Relaxed structures from a DFT study of HfCp2Me2 adsorbed on amorphous SiO2 with 4.1 Si-CH3 per nm²

They can include metastable forms and reference structures, such as a clean host or a free molecule. Learned potentials proposed many of the starting structures, and made any amorphous part.

A slab (C18H40HfO54Si29), relaxed in r2SCAN+rVV10 with the first 34 atoms held:
142
Lattice="12.0481 0 0 -0.1842 12.0409 0 0 0 32" pbc="T T F"
H 6.495 8.504 5
H 1.397 2.37 5.221
H 5.891 4.253 5.189
H 11.44 11.547 5.236
O 0.269 11.591 5.618
O 0.771 2.226 5.933
O 8.161 3.645 6.092
H 10.633 4.226 6.212
Si 6.606 3.958 6.436
Si 6.571 8.685 6.449
Si 0.771 0.764 6.654
O 7.192 10.182 6.744
H 2.94 4.14 6.884
Si 9.444 3.98 7.027
O 5.941 2.668 7.147
O 7.549 7.546 7.092
O 5.076 8.57 7.086
O 2.237 0.405 7.21
O 6.488 5.182 7.481
O 9.145 0.083 7.704
O 11.695 0.874 7.784
O 9.067 5.368 7.81
O 3.884 10.753 7.875
O 9.703 2.679 7.951
Si 7.654 6.183 7.968
Si 7.948 10.878 8
Si 3.326 0.06 8.346
Si 10.2 1.178 8.301
Si 4.285 9.267 8.312
O 8.806 9.659 8.647
O 2.967 8.441 8.835
O 6.863 11.426 9.101
O 5.329 9.28 9.562
O 2.308 11.819 9.685
Si 2.994 4.306 8.335
O 2.985 5.9 8.477
O 4.468 1.165 8.659
Si 5.355 2.519 8.665
O 4.363 3.745 8.984
O 1.775 3.632 9.171
O 7.336 6.455 9.529
Si 2.848 7.03 9.594
O 6.513 2.624 9.811
O 10.332 1.087 9.902
Si 9.226 9.488 10.203
O 1.421 6.818 10.34
O 10.703 10.057 10.44
O 11.708 3.27 10.587
O 4.15 7.025 10.578
Si 1.279 3.342 10.689
O 9.048 7.977 10.716
Si 7.105 11.454 10.71
O 9.014 3.142 10.821
Si 10.437 2.334 10.936
Si 4.986 8.392 10.911
Si 7.567 2.409 11.025
Si 7.711 7.088 10.965
Si 2.029 0.325 11.13
O 7.916 0.84 11.066
O 8.206 10.357 11.092
O 1.978 1.958 11.212
O 0.344 11.862 11.364
O 6.427 7.959 11.512
O 1.655 4.598 11.682
O 5.885 11.208 11.742
Si 1.172 6.159 11.809
O 3.968 9.244 11.839
Si 11.454 10.62 11.754
O 8.072 5.997 12.078
O 0.329 9.366 12.196
O 2.806 11.671 12.243
O 10.728 1.775 12.411
O 7.042 2.725 12.532
O 11.726 6.209 12.452
O 1.957 7.21 12.794
Si 3.39 10.309 12.914
O 10.412 11.204 12.869
H 10.393 4.314 13.197
H 8.905 3.46 13.302
Si 1.161 8.553 13.319
Si 6.005 11.181 13.401
Si 10.309 0.662 13.514
Si 8.57 5.854 13.636
H 7.106 9.066 13.75
H 8.322 10.329 13.665
O 8.742 0.972 13.843
C 9.467 4.248 13.77
O 6.197 0.667 13.915
Si 7.334 1.813 13.892
O 2.27 9.59 13.852
O 4.572 10.643 13.94
Si 11.329 6.653 14.014
O 9.737 6.965 14.007
C 7.332 10.092 14.044
O 0.071 8.047 14.394
H 6.302 5.442 14.477
H 6.726 7.145 14.59
C 7.108 6.132 14.729
H 0.337 0.756 14.815
H 9.716 3.965 14.791
H -0.054 4.397 14.86
C 11.318 0.835 15.037
H 7.347 10.148 15.135
C 11.958 5.416 15.241
C 7.086 2.752 15.449
H 4.402 0.798 15.53
H 11.147 1.798 15.521
H 6.059 3.126 15.473
H 0.924 5.708 15.522
H 7.757 3.585 15.627
H 2.133 11.171 15.731
H 11.072 0.051 15.755
H 7.349 6.012 15.787
H 3.493 9.071 15.846
H 11.357 5.418 16.153
H 7.191 2.038 16.27
C 3.728 0.727 16.37
C 2.449 11.883 16.477
H 6.393 11.747 16.576
H 5.982 8.908 16.82
C 3.761 8.976 16.886
C 5.073 8.883 17.4
C 3.812 1.464 17.575
C 6.209 11.682 17.654
C 2.042 0.03 17.753
H 4.562 2.202 17.813
H 1.784 8.973 17.916
C 2.861 8.93 17.982
H 6.578 0.641 18.066
H 6.959 11.007 18.077
H 0.998 11.544 18.14
Hf 4.104 11.083 18.168
C 2.767 1.043 18.424
C 4.988 8.793 18.806
C 3.622 8.814 19.166
H 2.572 1.407 19.42
H 5.821 8.756 19.492
H 3.236 8.779 20.173
C 4.261 11.551 20.356
H 4.749 0.552 20.501
H 5.012 10.916 20.838
H 3.327 11.415 20.913

A slab (C18H40HfO54Si29), relaxed in r2SCAN+rVV10 with the first 34 atoms held:
142
Lattice="12.0481 0 0 -0.1842 12.0409 0 0 0 32" pbc="T T F"
H 6.495 8.504 5
H 1.397 2.37 5.221
H 5.891 4.253 5.189
H 11.44 11.547 5.236
O 0.269 11.591 5.618
O 0.771 2.226 5.933
O 8.161 3.645 6.092
H 10.633 4.226 6.212
Si 6.606 3.958 6.436
Si 6.571 8.685 6.449
Si 0.771 0.764 6.654
O 7.192 10.182 6.744
H 2.94 4.14 6.884
Si 9.444 3.98 7.027
O 5.941 2.668 7.147
O 7.549 7.546 7.092
O 5.076 8.57 7.086
O 2.237 0.405 7.21
O 6.488 5.182 7.481
O 9.145 0.083 7.704
O 11.695 0.874 7.784
O 9.067 5.368 7.81
O 3.884 10.753 7.875
O 9.703 2.679 7.951
Si 7.654 6.183 7.968
Si 7.948 10.878 8
Si 3.326 0.06 8.346
Si 10.2 1.178 8.301
Si 4.285 9.267 8.312
O 8.806 9.659 8.647
O 2.967 8.441 8.835
O 6.863 11.426 9.101
O 5.329 9.28 9.562
O 2.308 11.819 9.685
Si 2.994 4.305 8.335
O 2.985 5.9 8.477
O 4.468 1.165 8.659
Si 5.355 2.519 8.665
O 4.363 3.745 8.984
O 1.776 3.631 9.172
O 7.335 6.456 9.528
Si 2.849 7.03 9.593
O 6.513 2.625 9.811
O 10.332 1.086 9.902
Si 9.227 9.488 10.203
O 1.422 6.817 10.341
O 10.705 10.055 10.44
O 11.709 3.267 10.589
O 4.151 7.024 10.577
Si 1.28 3.34 10.69
O 9.049 7.977 10.716
Si 7.105 11.454 10.71
O 9.014 3.141 10.822
Si 10.437 2.331 10.938
Si 4.986 8.392 10.912
Si 7.567 2.409 11.026
Si 7.712 7.088 10.965
Si 2.029 0.324 11.131
O 7.915 0.84 11.066
O 8.208 10.359 11.091
O 1.981 1.957 11.214
O 0.343 11.863 11.363
O 6.428 7.959 11.513
O 1.655 4.596 11.683
O 5.885 11.207 11.742
Si 1.171 6.157 11.809
O 3.968 9.242 11.84
Si 11.455 10.619 11.753
O 8.074 5.994 12.075
O 0.334 9.368 12.194
O 2.804 11.668 12.245
O 10.727 1.772 12.412
O 11.724 6.209 12.45
O 7.042 2.727 12.533
O 1.957 7.208 12.795
Si 3.392 10.307 12.916
O 10.412 11.201 12.867
H 10.395 4.312 13.197
H 8.908 3.455 13.303
Si 1.162 8.552 13.318
Si 6.005 11.183 13.402
Si 10.307 0.658 13.514
Si 8.57 5.851 13.633
H 8.319 10.317 13.622
O 8.74 0.97 13.843
C 9.469 4.246 13.77
H 7.097 9.069 13.795
O 6.192 0.67 13.913
Si 7.332 1.812 13.892
O 2.272 9.586 13.854
O 4.574 10.64 13.941
Si 11.327 6.653 14.012
O 9.735 6.963 14.006
C 7.341 10.103 14.043
O 0.069 8.048 14.392
H 6.305 5.423 14.473
H 6.708 7.132 14.565
C 7.103 6.126 14.72
H 0.334 0.73 14.819
H 9.718 3.965 14.791
H -0.054 4.398 14.858
C 11.316 0.826 15.038
H 7.395 10.2 15.129
C 11.959 5.417 15.238
H 11.157 1.795 15.517
C 7.088 2.751 15.451
H 6.058 3.116 15.483
H 0.925 5.709 15.517
H 4.358 0.74 15.598
H 7.753 3.589 15.624
H 11.056 0.05 15.761
H 7.338 6.023 15.781
H 3.509 8.959 15.825
H 2.155 11.036 15.809
H 11.36 5.42 16.152
H 7.205 2.037 16.271
C 3.722 0.611 16.46
H 6.412 11.764 16.51
H 6.069 8.863 16.596
C 2.478 11.726 16.573
C 3.86 8.842 16.838
C 5.211 8.784 17.245
C 6.286 11.617 17.587
C 3.83 1.301 17.691
H 4.565 2.053 17.932
H 7.08 10.945 17.925
C 1.934 11.84 17.878
H 1.973 8.733 18.021
C 3.052 8.729 17.999
H 6.638 0.552 18.058
Hf 4.229 10.919 18.165
H 1.109 11.267 18.275
C 2.835 0.808 18.563
C 5.241 8.646 18.65
C 3.908 8.603 19.116
H 6.126 8.62 19.267
H 2.671 1.123 19.58
H 3.602 8.523 20.147
C 4.476 11.318 20.358
H 4.929 0.326 20.526
H 5.277 10.699 20.776
H 3.581 11.123 20.959
